Computed values

ferroelectric orthorhombic hafnium(IV) oxide, (Ta_Hf + La_Hf) complex, charge -3, spin 1/2, about C1 symmetry, nucleus: Ta with 6 O at 2.00 to 2.39 Å and 1 Hf at 2.93 Å, part of the defect and with the most spin by PBEsol on HSE06 geometries (remark: transition-metal guests' couplings missed their lab check; the electron may be partly the host's own; the orbital term is left out, and may be large; the isotropic part lacks core polarization) → axial ¹⁸¹Ta hyperfine coupling b (A∥ = a + 2b) 42.8 MHz
m-zirconium(IV) oxide, (Ta_Zr + Sr_Zr) complex, charge 0, spin 1/2, about C1 symmetry, nucleus: Ta with 7 O at 1.86 to 2.26 Å, part of the defect, 3.92 Å from the atom with the most spin by DD-PBE0 on HSE06 geometries (remark: transition-metal guests' couplings missed their lab check; this charge is never the stable one; the isotropic part lacks core polarization) → axial ¹⁸¹Ta hyperfine coupling b (A∥ = a + 2b) 0.11 MHz